First-principles data

| Crystal | Case | Functional | Remark | log10(k_des/s⁻¹) at 200 °C | log10(k_des/s⁻¹) at 300 °C | log10(k_des/s⁻¹) at 400 °C |
|---|---|---|---|---|---|---|
| BHBr2/Mo(111) | - | detailed balance with unit sticking on optB88-vdW//rev-vdW-DF2 | the same calculation in rev-vdW-DF2 missed its lab check on binding energies | -13.7 | -8.4 | -4.8 |
| SiBr3CH3 adsorbed on the silicon-terminated (021) face of the C49 polymorph of TiSi2 (a axis shortest, b axis longest) | - | detailed balance with unit sticking on r2SCAN+rVV10//rev-vdW-DF2 | the same calculation in rev-vdW-DF2 missed its lab check on binding energies | 12.6 | 13.3 | 13.7 |
| atomic I adsorbed on Al/Sc-terminated Al3Sc(111) | - | detailed balance with unit sticking on r2SCAN+rVV10//rev-vdW-DF2 | the same calculation in rev-vdW-DF2 missed its lab check on binding energies | -18.7 | -13.0 | -9.1 |
| Al(dmap)(CH3)2 adsorbed on Ni(111) | dmap: 1-dimethylamino-2-propoxide | detailed balance with unit sticking on rev-vdW-DF2 | this method missed its lab check on binding energies | 5.7 | 7.8 | 9.2 |
| Al(CH2CHCH2)I2 on the Al/Ir-terminated (110) surface of IrAl | - | detailed balance with unit sticking on rev-vdW-DF2 | this method missed its lab check on binding energies | -19.3 | -12.6 | -7.9 |
| Rh(CH2CHCH2)(CO)2 on the Al/Rh-terminated (110) surface of RhAl | - | detailed balance with unit sticking on optB88-vdW//rev-vdW-DF2 | the same calculation in rev-vdW-DF2 missed its lab check on binding energies | -11.4 | -6.2 | -2.6 |
| AlI3 adsorbed on Cu(111) | - | detailed balance with unit sticking on RPBE//rev-vdW-DF2 | the same calculation in rev-vdW-DF2 missed its lab check on binding energies | 7.4 | 8.9 | 10.0 |
| Si2Cl6 adsorbed on Si-terminated tetragonal MoSi2(112) | - | detailed balance with unit sticking on rev-vdW-DF2 | this method missed its lab check on binding energies | 11.5 | 12.3 | 12.9 |
| C2H2 on Si-terminated RhSi(011) in the MnP structure, indexed with b < a < c | - | detailed balance with unit sticking on RPBE//rev-vdW-DF2 | the same calculation in rev-vdW-DF2 missed its lab check on binding energies | 0.8 | 3.7 | 5.7 |
| CH3CH2NHCH3 adsorbed on δ-Ni2Si(100) (b < a < c setting) with Ni termination | - | detailed balance with unit sticking on r2SCAN+rVV10//rev-vdW-DF2 | the same calculation in rev-vdW-DF2 missed its lab check on binding energies | -0.7 | 2.4 | 4.5 |
| Ru(CH2CHCHCH2)(PhEt) adsorbed on Ru(0001) | PhEt: ethylbenzene | detailed balance with unit sticking on optB88-vdW//rev-vdW-DF2 | the same calculation in rev-vdW-DF2 missed its lab check on binding energies | -16.7 | -10.6 | -6.3 |
| Ta(N(CH3)2)5/Al3Ta(110) (Al-terminated) | - | detailed balance with unit sticking on optB88-vdW//rev-vdW-DF2 | the same calculation in rev-vdW-DF2 missed its lab check on binding energies | 7.7 | 9.5 | 10.8 |
| CoI2 on Si-terminated CoSi2(111) | - | detailed balance with unit sticking on optB88-vdW//rev-vdW-DF2 | the same calculation in rev-vdW-DF2 missed its lab check on binding energies | -21.7 | -14.9 | -10.1 |
| CH3CN adsorbed on the (010) surface of NiSi with mixed Ni/Si termination (lattice parameters b < a < c) | - | detailed balance with unit sticking on optB88-vdW//rev-vdW-DF2 | the same calculation in rev-vdW-DF2 missed its lab check on binding energies | -0.9 | 2.2 | 4.3 |
| SiF3N(CH3)2 on Si-terminated Mo3Si(110) | - | detailed balance with unit sticking on rev-vdW-DF2 | this method missed its lab check on binding energies | 11.6 | 12.5 | 13.1 |
| SiClF3 adsorbed on Si-terminated IrSi(011) (axes b < a < c) | - | detailed balance with unit sticking on r2SCAN+rVV10//rev-vdW-DF2 | the same calculation in rev-vdW-DF2 missed its lab check on binding energies | 12.0 | 12.5 | 12.9 |
| CH3OH on Si-terminated TaSi2(10-12) | - | detailed balance with unit sticking on rev-vdW-DF2 | this method missed its lab check on binding energies | 10.8 | 11.7 | 12.3 |
| N2/Rh(111) | - | detailed balance with unit sticking on rev-vdW-DF2 | this method missed its lab check on binding energies | 9.1 | 10.1 | 10.8 |
| Al(C2H5)2Cp adsorbed on Al-terminated Al3Ti(110) | - | detailed balance with unit sticking on rev-vdW-DF2 | this method missed its lab check on binding energies | 7.3 | 9.2 | 10.5 |
| cyclo[CH(SiI3)CHCHCHCH] adsorbate on the Si-terminated (10-12) surface of NbSi2 | - | detailed balance with unit sticking on optB88-vdW//rev-vdW-DF2 | the same calculation in rev-vdW-DF2 missed its lab check on binding energies | 4.4 | 7.2 | 9.0 |
| C6H6 adsorbed on Si-terminated tetragonal WSi2(112) | - | detailed balance with unit sticking on rev-vdW-DF2 | this method missed its lab check on binding energies | 7.1 | 8.8 | 10.0 |
| N2 on the Co/Si-terminated (100) surface of CoSi | - | detailed balance with unit sticking on rev-vdW-DF2 | this method missed its lab check on binding energies | 5.4 | 7.1 | 8.3 |
| WO2I/W(110) | - | detailed balance with unit sticking on RPBE//rev-vdW-DF2 | the same calculation in rev-vdW-DF2 missed its lab check on binding energies; some starts fell apart, so it may be short-lived | -21.1 | -14.1 | -9.3 |
| IrH(PF3)4 adsorbed on Ir(111) | - | detailed balance with unit sticking on r2SCAN+rVV10//rev-vdW-DF2 | the same calculation in rev-vdW-DF2 missed its lab check on binding energies; some starts fell apart, so it may be short-lived | 8.1 | 9.7 | 10.8 |